Simulation summary

Formula, Space group, Functional, Spin moment of U [μB]
USi3, Pm-3m, DFT (PBEsol), 0.00